Simulation summary

r2SCAN run on Cs₂KAl₃F₁₂ (space group R-3m, No. 166) finished: strongest infrared line wavenumber = 539 cm^-1, infrared intensity I_IR of the strongest IR-active phonon = 1484 km/mol, combined IR intensity of all vibrational modes = 5112 km/mol, highest infrared-active longitudinal optical mode frequency = 788 cm^-1
r2SCAN run on MgGaAlTe₃Se (space group P1, No. 1) finished: NLO coefficient d_powder = 37.0 pm/V, maximum SHG coefficient d for parallel pump and harmonic polarizations = 58.9 pm/V, Miller's rule coefficient Δ = 0.198 pm/V